First-principles data

With PBEsol ΔSCF on HSE06 geometries, we obtain for a Si atom (bonded to 1 P at 2.34 Å and 3 Si at 2.35 to 2.40 Å; bonded to the added P; 0.8 Å into the Si from the interface) at a Si dangling bond (backed by two O and one Si) with P in place of the Si (charge 0; 1.5 Å into the amorphous SiO2 from the interface) in a stack of SiO2/Si(110) interface (remark: atoms' shifts narrowly missed their lab check; one small model of the interface; the frozen core made Si's shifts 12% too large in test molecules) a core-level Si 2p binding-energy shift (relative to the same atom without the defect) of 0.06 eV, an initial-state part of the Si 2p shift (relative to the same atom without the defect) of 0.12 eV and a final-state (screening) part of the Si 2p shift (relative to the same atom without the defect) of -0.06 eV.